DFT results

With r2SCAN, we obtain for Hg substituting for In (site 1 of 3) in La2RhIn8 [Cmmm] (1 in 24) a substitution energy E_sub of 0.2 eV.

Calculations on the (11-20) surface of Ni6In2SnSb [P-6m2] (6.2 Å film) with HSE06 yield a theoretical band gap of 0.0 eV.

With HSE06, we obtain for the (010) surface of AlGePSr2 [P21/m] (film thickness 12.7 Å) a surface formation energy of 0.9 J/m^2.

With LDA, we obtain for MgZnSiGeO6 [Cm] an E_form of -2.4 eV per atom.

Calculations on Cd2Mg2S3Te [Cmmm] with r2SCAN yield a DOS within ~0.4 eV of E_F of 0.072 states/eV per atom.

Calculations on MoPt7 [I4/mmm] with r2SCAN+SOC yield a DOS within ~0.4 eV of E_F of 1.038 states/eV per atom.

Calculations on S at the Se position (SSe) (site 2 of 4) in 6R-tantalum(IV) selenide [R3m] (1 in every 16 substituted) with PET-OMat-S (machine-learned potential) (remark: doubtful: it includes the strain energy of another functional's geometry) yield a substitution energy E_sub of -0.3 eV.

With HSE06, we obtain for Mg at the In position (MgIn) in Au3Bi2In [C2/m] (1 in every 6 substituted) (remark: doubtful) a DOS within ~0.4 eV of E_F of 0.292 states/eV per atom.

With BEEF-vdW, we obtain for Pt at the Ag position (PtAg) in CuAl2-type AgIn2 (1 in every 8 substituted) a DOS within ~0.4 eV of E_F of 0.434 states/eV per atom.

With r2SCAN, we obtain for CdPb2Te3 [Immm] an a-axis length of 4.497 Å, a cell length b of 6.464 Å, a lattice parameter c of 13.47 Å, a ρ of 7.716 g/cm^3, a mean nearest-neighbour (NN) spacing of 3.118 Å and a mean nearest-neighbour (NN) distance of tellurium for a coordination number of 6 of 3.198 Å.

With HSE06, we obtain for the (010) surface of BiLaO2Se [P21/m] (film thickness 6.1 Å) an IP of 4.8 eV.

With HSE06, we obtain for a neutral O interstitial (O_i) in CCrNNb [P4/mmm] (32-atom host supercell, chemical potentials taken from the elemental phases) (remark: doubtful: it includes the strain energy of another functional's geometry) a formation energy E_f of 3.1 eV.